Computed values

We ran r2SCAN on an O atom (bonded to 3 Ga; 3.61 Å from the defect) at an O vacancy holding one H (charge +1; as H on metal; the missing O was bonded to 3 Ga; nearest metals Ga at 1.8 Å, Ga at 2.1 Å, Ga at 2.4 Å, Ga at 3.2 Å and Ga at 3.5 Å) in amorphous Ga2O3 (remark: not checked against measurements; a learned potential made the glass; without the cell's charged background, about 0.2 eV higher per unit of positive charge; with the core hole its sign may differ) and found that its initial-state ΔBE(O 1s) vs. the O mean in the defect-free film is 0.56 eV and its ΔE_B(O 1s, initial state) with respect to the same site in the defect-free cell is 0.25 eV.

When an O atom (bonded to 1 Ga and 3 Zn; to 1 Ga and 2 Zn without the defect; 3.34 Å from the defect) at interstitial H (charge +1; as a hydroxyl; nearest metals Zn at 2.3 Å, Zn at 2.4 Å, Ga at 2.6 Å, Zn at 2.7 Å and Zn at 3.1 Å) in amorphous Ga-Zn oxide (Ga:Zn = 1:2) is calculated with r2SCAN (remark: not checked against measurements; a learned potential made the glass; includes a lasting rearrangement of the glass; without the cell's charged background, about 0.2 eV higher per unit of positive charge; with the core hole its sign may differ), the initial-state ΔBE(O 1s) vs. the O mean in the defect-free film is 0.29 eV and the ΔE_B(O 1s, initial state) with respect to the same site in the defect-free cell is 0.09 eV.

When an O atom (bonded to 3 Ga; 3.65 Å from the defect) at an O vacancy holding one H (charge -1; as H on metal; the missing O was bonded to 3 Ga; nearest metals Ga at 1.8 Å, Ga at 1.8 Å, Ga at 2.0 Å, Ga at 3.3 Å and Ga at 3.6 Å) in amorphous indium gallium oxide with an atomic In:Ga ratio of 1:5 is calculated with r2SCAN (remark: not checked against measurements; a learned potential made the glass; metals trap two of the electrons, and in HSE06 such forms are almost never as stable as charge +1; without the cell's charged background, about 0.2 eV higher per unit of positive charge; with the core hole its sign may differ), the initial-state ΔBE(O 1s) vs. the O mean in the defect-free film is 0.24 eV and the ΔE_B(O 1s, initial state) with respect to the same site in the defect-free cell is 0.06 eV.

When an O atom (bonded to 2 Ga and 1 Zn; 3.63 Å from the defect) at interstitial H (charge -1; as a hydroxyl; nearest metals Ga at 2.5 Å, Ga at 2.8 Å, Ga at 2.8 Å, Ga at 2.8 Å and Zn at 3.2 Å) in amorphous gallium zinc oxide with an atomic Ga:Zn ratio of 5:1 is calculated with r2SCAN (remark: not checked against measurements; a learned potential made the glass; metals trap two of the electrons; without the cell's charged background, about 0.2 eV higher per unit of positive charge; with the core hole its sign may differ), the initial-state ΔBE(O 1s) vs. the O mean in the defect-free film is -0.21 eV and the ΔE_B(O 1s, initial state) with respect to the same site in the defect-free cell is -0.10 eV.

We ran r2SCAN on an O atom (bonded to 1 Ga and 3 Zn; 2.02 Å from the defect) at an O vacancy (charge +2; the missing O was bonded to 2 In and 2 Zn; nearest metals Zn at 1.8 Å, Zn at 2.0 Å, In at 2.4 Å, In at 2.4 Å and Ga at 3.1 Å) in amorphous In-Ga-Zn oxide (In:Ga:Zn = 5:1:3) (remark: not checked against measurements; a learned potential made the glass; includes a lasting rearrangement of the glass; without the cell's charged background, about 0.2 eV higher per unit of positive charge; with the core hole its sign may differ) and found that its initial-state ΔBE(O 1s) vs. the O mean in the defect-free film is 0.78 eV and its ΔE_B(O 1s, initial state) with respect to the same site in the defect-free cell is 0.14 eV.

We ran r2SCAN on an O atom (bonded to 3 Ga and 1 Zn; 2.51 Å from the defect) at an O vacancy (charge 0; the missing O was bonded to 1 Ga and 3 Zn; nearest metals Zn at 1.6 Å, Zn at 1.6 Å, Zn at 1.9 Å, Ga at 2.2 Å and Ga at 3.2 Å) in amorphous gallium zinc oxide with an atomic Ga:Zn ratio of 1:1 (remark: not checked against measurements; a learned potential made the glass; with the core hole its sign may differ) and found that its initial-state ΔBE(O 1s) vs. the O mean in the defect-free film is 0.41 eV and its ΔE_B(O 1s, initial state) with respect to the same site in the defect-free cell is 0.29 eV.

When an O atom (bonded to 3 In and 1 Zn; 3.24 Å from the defect) at an O vacancy (charge 0; the missing O was bonded to 2 In and 2 Zn; nearest metals In at 1.2 Å, Zn at 2.0 Å, In at 2.5 Å, Zn at 2.7 Å and Zn at 3.6 Å) in amorphous indium zinc oxide with an atomic In:Zn ratio of 1:5 is calculated with r2SCAN (remark: not checked against measurements; a learned potential made the glass; with the core hole its sign may differ), the initial-state ΔBE(O 1s) vs. the O mean in the defect-free film is 0.46 eV and the ΔE_B(O 1s, initial state) with respect to the same site in the defect-free cell is 0.14 eV.

We ran r2SCAN on an O atom (bonded to 2 Ga and 1 Zn; 2.90 Å from the defect) at an O vacancy holding one H (charge +1; as H on metal; the missing O was bonded to 3 Ga; nearest metals Ga at 1.6 Å, Ga at 2.2 Å, Ga at 2.7 Å, Zn at 3.2 Å and Ga at 3.5 Å) in amorphous gallium zinc oxide with an atomic Ga:Zn ratio of 2:1 (remark: not checked against measurements; a learned potential made the glass; without the cell's charged background, about 0.2 eV higher per unit of positive charge; with the core hole its sign may differ) and found that its initial-state ΔBE(O 1s) vs. the O mean in the defect-free film is 0.12 eV and its ΔE_B(O 1s, initial state) with respect to the same site in the defect-free cell is 0.01 eV.

When an O atom (bonded to 2 In and 1 Ga; to 3 In and 1 Ga without the defect; 3.45 Å from the defect) at interstitial H (charge -1; as H on metal; nearest metals In at 1.8 Å, Zn at 2.1 Å, Ga at 2.7 Å, Zn at 3.1 Å and Ga at 3.5 Å) in In-Ga-Zn oxide (amorphous, 3:2:1 metal atomic ratio) is calculated with r2SCAN (remark: not checked against measurements; a learned potential made the glass; usually not the lowest form at this charge; without the cell's charged background, about 0.2 eV higher per unit of positive charge; with the core hole its sign may differ), the initial-state ΔBE(O 1s) vs. the O mean in the defect-free film is -0.37 eV and the ΔE_B(O 1s, initial state) with respect to the same site in the defect-free cell is 0.06 eV.

We ran r2SCAN on an O atom (bonded to 1 Ga and 2 Zn; 3.62 Å from the defect) at interstitial H (charge -1; as a hydroxyl; nearest metals Zn at 2.3 Å, Zn at 2.4 Å, Zn at 2.6 Å, Ga at 2.6 Å and Zn at 2.6 Å) in amorphous gallium zinc oxide with an atomic Ga:Zn ratio of 1:5 (remark: not checked against measurements; a learned potential made the glass; metals trap two of the electrons, and in HSE06 such forms are almost never as stable as charge +1; includes a lasting rearrangement of the glass; without the cell's charged background, about 0.2 eV higher per unit of positive charge; with the core hole its sign may differ) and found that its initial-state ΔBE(O 1s) vs. the O mean in the defect-free film is -0.18 eV and its ΔE_B(O 1s, initial state) with respect to the same site in the defect-free cell is -0.11 eV.

We ran r2SCAN on an O atom (bonded to 1 In and 3 Zn; 2.69 Å from the defect) at an O vacancy (charge +2; the missing O was bonded to 1 In and 3 Zn; nearest metals Zn at 2.3 Å, Zn at 2.3 Å, Zn at 2.5 Å, In at 2.5 Å and Zn at 3.1 Å) in amorphous indium zinc oxide with an atomic In:Zn ratio of 1:3 (remark: not checked against measurements; a learned potential made the glass; includes a lasting rearrangement of the glass; without the cell's charged background, about 0.2 eV higher per unit of positive charge; with the core hole its sign may differ) and found that its initial-state ΔBE(O 1s) vs. the O mean in the defect-free film is 0.43 eV and its ΔE_B(O 1s, initial state) with respect to the same site in the defect-free cell is 0.45 eV.

We ran r2SCAN on an O atom (bonded to 2 In and 2 Zn; 2.86 Å from the defect) at interstitial H (charge +1; as a hydroxyl; nearest metals In at 2.6 Å, Zn at 2.6 Å, In at 2.7 Å, In at 2.7 Å and In at 3.0 Å) in amorphous indium zinc oxide with an atomic In:Zn ratio of 2:1 (remark: not checked against measurements; a learned potential made the glass; includes a lasting rearrangement of the glass; without the cell's charged background, about 0.2 eV higher per unit of positive charge; with the core hole its sign may differ) and found that its initial-state ΔBE(O 1s) vs. the O mean in the defect-free film is 0.26 eV and its ΔE_B(O 1s, initial state) with respect to the same site in the defect-free cell is 0.12 eV.

We ran r2SCAN on an O atom (of a hydroxyl; neighbours Zn at 2.00 Å (which has 4 O), Zn at 2.03 Å (4 O), Zn at 2.11 Å (4 O); H at 0.986 Å; 0.99 Å from the defect) at interstitial H (charge -1; as a hydroxyl; nearest metals Zn at 2.4 Å, Zn at 2.5 Å, Zn at 2.5 Å, Ga at 2.5 Å and Zn at 2.9 Å) in In-Ga-Zn oxide (amorphous, 1:1:2 metal atomic ratio) (remark: not checked against measurements; a learned potential made the glass; it may ionize in a larger cell; metals trap two of the electrons, and in HSE06 such forms are almost never as stable as charge +1; without the cell's charged background, about 0.2 eV higher per unit of positive charge; with the core hole its sign may differ) and found that its initial-state ΔBE(O 1s) vs. the O mean in the defect-free film is 0.34 eV and its ΔE_B(O 1s, initial state) with respect to the same site in the defect-free cell is 0.99 eV.

We ran r2SCAN on an O atom (bonded to 2 In and 2 Zn; 3.48 Å from the defect) at interstitial H (charge +1; as a hydroxyl; nearest metals Zn at 2.3 Å, Zn at 2.4 Å, Zn at 2.5 Å, In at 2.6 Å and Zn at 2.7 Å) in amorphous In-Zn oxide (In:Zn = 1:2) (remark: not checked against measurements; a learned potential made the glass; includes a lasting rearrangement of the glass; without the cell's charged background, about 0.2 eV higher per unit of positive charge; with the core hole its sign may differ) and found that its initial-state ΔBE(O 1s) vs. the O mean in the defect-free film is 0.05 eV and its ΔE_B(O 1s, initial state) with respect to the same site in the defect-free cell is -0.35 eV.

We ran r2SCAN on an O atom (neighbours Zn at 1.98 Å (which has 4 O), Zn at 1.98 Å (4 O), Zn at 2.09 Å (4 O), In at 2.10 Å (5 O); 2.54 Å from the defect) at an O vacancy (charge +2; the missing O was bonded to 1 In, 1 Ga and 2 Zn; nearest metals Zn at 2.1 Å, Zn at 2.3 Å, In at 2.4 Å, Ga at 2.4 Å and Zn at 3.3 Å) in In-Ga-Zn oxide (amorphous, 2:1:3 metal atomic ratio) (remark: not checked against measurements; a learned potential made the glass; without the cell's charged background, about 0.2 eV higher per unit of positive charge; with the core hole its sign may differ) and found that its initial-state ΔBE(O 1s) vs. the O mean in the defect-free film is 0.32 eV and its ΔE_B(O 1s, initial state) with respect to the same site in the defect-free cell is 1.10 eV.

We ran r2SCAN on an O atom (bonded to 1 In and 2 Ga; 3.29 Å from the defect) at interstitial H (charge -1; as a hydroxyl; nearest metals Ga at 2.4 Å, Ga at 2.8 Å, Zn at 2.8 Å, In at 2.9 Å and In at 3.1 Å) in In-Ga-Zn oxide (amorphous, 2:3:1 metal atomic ratio) (remark: not checked against measurements; a learned potential made the glass; it may ionize in a larger cell; metals trap two of the electrons, and in HSE06 such forms are almost never as stable as charge +1; includes a lasting rearrangement of the glass; without the cell's charged background, about 0.2 eV higher per unit of positive charge; with the core hole its sign may differ) and found that its initial-state ΔBE(O 1s) vs. the O mean in the defect-free film is -0.12 eV and its ΔE_B(O 1s, initial state) with respect to the same site in the defect-free cell is -0.40 eV.

We ran r2SCAN on an O atom (bonded to 3 Ga; 2.50 Å from the defect) at interstitial H (charge -1; as H on metal; nearest metals Zn at 1.6 Å, Ga at 1.8 Å, Ga at 2.4 Å, Ga at 2.8 Å and Ga at 2.9 Å) in In-Ga-Zn oxide (amorphous, 1:4:1 metal atomic ratio) (remark: not checked against measurements; a learned potential made the glass; usually not the lowest form at this charge; includes a lasting rearrangement of the glass; without the cell's charged background, about 0.2 eV higher per unit of positive charge; with the core hole its sign may differ) and found that its initial-state ΔBE(O 1s) vs. the O mean in the defect-free film is 0.20 eV and its ΔE_B(O 1s, initial state) with respect to the same site in the defect-free cell is -0.24 eV.

We ran r2SCAN on an O atom (bonded to 2 In and 1 Ga; 3.24 Å from the defect) at interstitial H (charge -1; as a hydroxyl; nearest metals Zn at 2.7 Å, Ga at 2.7 Å, Ga at 2.9 Å, In at 2.9 Å and Ga at 3.2 Å) in In-Ga-Zn oxide (amorphous, 1:3:2 metal atomic ratio) (remark: not checked against measurements; a learned potential made the glass; metals trap two of the electrons, and in HSE06 such forms are almost never as stable as charge +1; without the cell's charged background, about 0.2 eV higher per unit of positive charge; with the core hole its sign may differ) and found that its initial-state ΔBE(O 1s) vs. the O mean in the defect-free film is -0.17 eV and its ΔE_B(O 1s, initial state) with respect to the same site in the defect-free cell is -0.23 eV.

We ran r2SCAN on an O atom (bonded to 3 In and 1 Ga; 3.95 Å from the defect) at interstitial H (charge -1; as a hydroxyl; nearest metals In at 2.7 Å, In at 2.7 Å, In at 2.7 Å, In at 2.8 Å and Ga at 3.1 Å) in In-Ga-Zn oxide (amorphous, 3:1:1 metal atomic ratio) (remark: not checked against measurements; a learned potential made the glass; metals trap two of the electrons, and in HSE06 such forms are almost never as stable as charge +1; includes a lasting rearrangement of the glass; without the cell's charged background, about 0.2 eV higher per unit of positive charge; with the core hole its sign may differ) and found that its initial-state ΔBE(O 1s) vs. the O mean in the defect-free film is 0.20 eV and its ΔE_B(O 1s, initial state) with respect to the same site in the defect-free cell is 0.08 eV.

When an O atom (neighbours Ga at 1.80 Å (which has 4 O), Ga at 1.85 Å (4 O), In at 2.22 Å (6 O); 3.24 Å from the defect) at an O vacancy holding one H (charge +1; as H on metal; the missing O was bonded to 3 Ga; nearest metals Ga at 1.9 Å, Ga at 1.9 Å, Ga at 2.6 Å, In at 3.2 Å and Ga at 3.3 Å) in amorphous In-Ga oxide (In:Ga = 1:2) is calculated with r2SCAN (remark: not checked against measurements; a learned potential made the glass; without the cell's charged background, about 0.2 eV higher per unit of positive charge; with the core hole its sign may differ), the initial-state ΔBE(O 1s) vs. the O mean in the defect-free film is 0.16 eV and the ΔE_B(O 1s, initial state) with respect to the same site in the defect-free cell is -0.29 eV.

When an O atom (bonded to 3 In and 1 Ga; 3.16 Å from the defect) at an O vacancy holding two H (charge 0; as two H on metals; the missing O was bonded to 3 In; nearest metals In at 1.9 Å, In at 2.1 Å, In at 2.3 Å, In at 3.1 Å and Ga at 3.4 Å) in amorphous In-Ga-Zn oxide (In:Ga:Zn = 2:1:1) is calculated with r2SCAN (remark: not checked against measurements; a learned potential made the glass; with the core hole its sign may differ), the initial-state ΔBE(O 1s) vs. the O mean in the defect-free film is 0.58 eV and the ΔE_B(O 1s, initial state) with respect to the same site in the defect-free cell is -0.01 eV.

We ran r2SCAN on an O atom (bonded to 4 In; 3.05 Å from the defect) at an O vacancy (charge 0; the missing O was bonded to 3 In and 1 Zn; nearest metals In at 2.0 Å, In at 2.2 Å, In at 2.5 Å, Zn at 3.3 Å and In at 3.5 Å) in amorphous indium zinc oxide with an atomic In:Zn ratio of 5:1 (remark: not checked against measurements; a learned potential made the glass; it may ionize in a larger cell; with the core hole its sign may differ) and found that its initial-state ΔBE(O 1s) vs. the O mean in the defect-free film is -0.17 eV and its ΔE_B(O 1s, initial state) with respect to the same site in the defect-free cell is 0.09 eV.

We ran r2SCAN on an O atom (bonded to 3 In; 3.16 Å from the defect) at interstitial H (charge -1; as H on metal; nearest metals Ga at 1.7 Å, Ga at 2.0 Å, In at 3.1 Å, In at 3.1 Å and In at 3.3 Å) in amorphous indium gallium oxide with an atomic In:Ga ratio of 1:1 (remark: not checked against measurements; a learned potential made the glass; usually not the lowest form at this charge; without the cell's charged background, about 0.2 eV higher per unit of positive charge; with the core hole its sign may differ) and found that its initial-state ΔBE(O 1s) vs. the O mean in the defect-free film is -0.23 eV and its ΔE_B(O 1s, initial state) with respect to the same site in the defect-free cell is 0.07 eV.

We ran r2SCAN on an O atom (bonded to 3 In and 1 Zn; to 3 In without the defect; 2.76 Å from the defect) at an O vacancy holding one H (charge -1; as H on metal; the missing O was bonded to 4 In; nearest metals In at 1.5 Å, In at 2.1 Å, In at 2.2 Å, In at 2.5 Å and Zn at 3.7 Å) in amorphous In-Ga-Zn oxide (In:Ga:Zn = 5:1:6) (remark: not checked against measurements; a learned potential made the glass; it may ionize in a larger cell; metals trap two of the electrons, and in HSE06 such forms are almost never as stable as charge +1; without the cell's charged background, about 0.2 eV higher per unit of positive charge; with the core hole its sign may differ) and found that its initial-state ΔBE(O 1s) vs. the O mean in the defect-free film is -0.70 eV and its ΔE_B(O 1s, initial state) with respect to the same site in the defect-free cell is -0.33 eV.